orthorhombic AuMg2 (Pnma), neutral antisite Au on the Mg sublattice (Au_Mg) (site 1 of 2), 24-atom cell by EV93 => mean density of states in a window of roughly ±0.4 eV centred on E_F 0.312 states/eV per atom
orthorhombic ClLaSe (Pnma), (1 0 0) face, 7.5 Å film by HSE06 => theoretical minimum direct band gap 2.738 eV
tetragonal PtRh9Ru2 (P4/mmm), neutral vacancy on the Rh sublattice (V_Rh) (site 1 of 4), 48-atom cell, from the pure elements by r²SCAN+D3(BJ) => E_f 2.00 eV
tetragonal HfPd4Zn5 (P4/mmm), (1 1 0) face, 8.7 Å film by PBEsol => surface energy per unit area 1.49 J m-2